DFT results

La$_{2}$AgCu [#123] / GAM / volume per atom: 28.1 Å³/atom
MgZn$_{5}$S$_{2}$Se$_{4}$ [#8], under uniaxial strain of -1% in the [001] direction / optB86b-vdW / calculated lowest direct bandgap: 1.562 eV
InAlO3 [Pmn21] / DFT-PBEsol / formation enthalpy: -2.05 eV per atom
ZnNbF6 [P312], +0.8% biaxial strain in the (0001) plane / DFT-PBEsol / lowest optical-branch frequency at the BZ center (negative for an imaginary mode): 108.3 cm-1
La$_{6}$Tl$_{3}$In [#25] / DFT-r2SCAN / volume per atom: 33.0 Å³/atom
GaN [#136] / evGW@r²SCAN / calculated lowest direct bandgap: 3.487 eV [experiment: GaN (wurtzite, P63mc): band gap 3.44 eV (300 K)]
thortveitite (Sc$_{2}$Si$_{2}$O$_{7}$), +3% (100) biaxial strain / DFT-HSE06 / calculated band gap E$_{g}$: 6.12 eV
KYS$_{2}$ [#160] / DFT-PBEsol (remark: without LO-TO splitting) / highest-frequency Γ mode without LO–TO splitting: 271 cm-1
Rb$_{2}$Li$_{2}$ThO$_{4}$ [#12] / DFT-HSE06 / formation enthalpy: -2.32 eV per atom
Ti$_{2}$FeB$_{6}$ [#166] / vdW-DF-cx / density of states within about 0.2 eV of the Fermi energy: 0.501 states/eV per atom / spin polarization near E$_{F}$: 21.42 % / highest spin moment of any atom: 2.129 μB
Li$_{3}$SbS$_{4}$ [#215], +0.5% (001) biaxial strain / DFT-r2SCAN / ε$_{s}$: 6.6
Al$_{3}$PAs$_{2}$ [#119], (110) in-plane biaxial strain of +1.6%, no out-of-plane cell relaxation / DFT-r2SCAN / calculated band gap E$_{g}$: 1.74 eV
WTa5C6 [C222] / DFT-r2SCAN / density of states within about 0.4 eV of the Fermi energy: 0.365 states/eV per atom
Sr$_{3}$CaTa$_{2}$O$_{9}$ [#164] / DFT-r2SCAN / density: 6.379 g cm⁻³ / mean nearest-neighbor separation: 2.145 Å / lattice parameter a: 5.792 Å / length of lattice vector c: 7.247 Å / average bond length from Sr to its 12 closest atoms: 2.919 Å
TiNi2Al [P4/mmm] / DFT-r2SCAN / ρλ perpendicular to the c-axis: 9.459 10⁻¹⁶ Ω m² / product of resistivity and electron mean free path along the c direction: 6.903 10⁻¹⁶ Ω m²
Y$_{2}$GeMoO$_{8}$ [#82] / DFT-HSE06 / Γ-point frequency of the computational cell's topmost phonon branch: 917.5 cm-1
Mn$_{3}$CdTe$_{4}$ [#215] / DFT-HSE06 (remark: not the ground state) / volume per atom: 33.5 Å³/atom
Li3LaSb2 [P-3m1], on the lattice of Li3LaBi2 / DFT-PBEsol / calculated band gap E$_{g}$: 0.22 eV
RaGa$_{2}$H$_{6}$ [#160] / PET-MAD-S 1.6+D3(BJ) (machine-learned potential) / formation enthalpy: -0.12 eV per atom
BiSb$_{3}$S$_{4}$Te$_{2}$ [#8] / PET-OMAD-S+D3(BJ) (machine-learned potential) / volume per atom: 25.1 Å³/atom
Co$_{2}$NiIn$_{3}$ [#12] / DFT-PBEsol / bulk modulus B: 130 GPa
LaRhTe [#216] / vdW-DF3-opt1 / formation enthalpy: -1.12 eV per atom
Ra$_{2}$LaMoO$_{6}$ [#225] / DFT-r2SCAN / formation enthalpy: -2.91 eV per atom
Ga$_{4}$PBi$_{2}$Sb [#160] / PET-OMAD-S (machine-learned potential) / C$_{44}$: 19.79 GPa / polycrystalline Poisson's ratio ν (Hill average): 0.302 / longitudinal acoustic velocity (polycrystalline average): 3.481 km s⁻¹ / S-wave velocity of the polycrystalline material: 1.855 km s⁻¹ / θ$_{D}$ from the mean sound velocity: 203.8 K